With r2SCAN+U, we obtain for the (001) surface plane of tetragonal CoTa₂O₆ (cobalt tantalate) (P4₂/mnm, #136) (a half-occupied layer of CoO₂ termination above TaO₂) an unoccupied surface-state position below the conduction band edge of 0.16 eV and a mean tensile surface stress (τ11 + τ22)/2 of -2.1 N/m. Calculations on the (101̄1) surface plane of rhombohedral B₆Ba₂MnO₁₂ (R3̄, #148) (O termination above O) with r2SCAN+U yield an unoccupied surface-state position below the conduction band edge of 0.18 eV and a mean tensile surface stress (τ11 + τ22)/2 of -0.8 N/m. Calculations on the (001) surface of Ba6Hf5S16 (I4/mmm) (ending in S over Ba) with r2SCAN+rVV10 yield an unoccupied surface-state position below the conduction band edge of 0.13 eV and a mean tensile surface stress (τ11 + τ22)/2 of 0.5 N/m. With DFT-r2SCAN, we obtain for the (001) surface of ZnInAlO4 (Cmcm) (ending in half a plane of In over O) an unoccupied surface-state position below the conduction band edge of 0.31 eV and a mean tensile surface stress (τ11 + τ22)/2 of 0.1 N/m. With DFT-r2SCAN, we obtain for the (100) surface of BaHo2PdO5 (P4/mbm) (ending in Ho over 2 O) (remark: 4f levels left out) an unoccupied surface-state position below the conduction band edge of 0.31 eV and a mean tensile surface stress (τ11 + τ22)/2 of 0.2 N/m. Calculations on the (001) surface plane of triclinic BaO₁₄P₄Rh₂ (P1̄, #2) (O termination above O) with DFT-r2SCAN yield an unoccupied surface-state position below the conduction band edge of 1.07 eV and a mean tensile surface stress (τ11 + τ22)/2 of 0.8 N/m. With DFT-r2SCAN, we obtain for the (101̄) surface plane of monoclinic La₂O₆RhSc (P2₁/c, #14) (2 O termination above O) an unoccupied surface-state position below the conduction band edge of 1.07 eV and a mean tensile surface stress (τ11 + τ22)/2 of 0.8 N/m. Calculations on the (100) surface plane of tetragonal H₆K₂N₃Na (P4₂/m, #84) (a half-occupied layer of K termination above Na) with DFT-r2SCAN yield an unoccupied surface-state position below the conduction band edge of 0.17 eV and a mean tensile surface stress (τ11 + τ22)/2 of 0.0 N/m. Calculations on the (010) surface plane of low-temperature 4H-strontium manganite (a half-occupied layer of Sr₂O₂ termination above 2 O) with r2SCAN+U yield an unoccupied surface-state position below the conduction band edge of 0.33 eV and a mean tensile surface stress (τ11 + τ22)/2 of 0.2 N/m. Calculations on the (101) surface plane of orthorhombic BaNiO₄Pd (Imma, #74) (a half-occupied layer of Ni termination above Ba) with r2SCAN+U yield an unoccupied surface-state position below the conduction band edge of 0.14 eV and a mean tensile surface stress (τ11 + τ22)/2 of 0.8 N/m. Calculations on the (100) surface of Sr2Cu3O5 (Cmmm) (ending in Sr2Cu3O5 over Sr2Cu3O5) with DFT-r2SCAN yield an unoccupied surface-state position below the conduction band edge of 0.13 eV and a mean tensile surface stress (τ11 + τ22)/2 of 2.3 N/m. With DFT-r2SCAN, we obtain for the (001) surface plane of triclinic BiO₄Zr (P1̄, #2) (O termination above BiO) an unoccupied surface-state position below the conduction band edge of 0.40 eV and a mean tensile surface stress (τ11 + τ22)/2 of -0.1 N/m.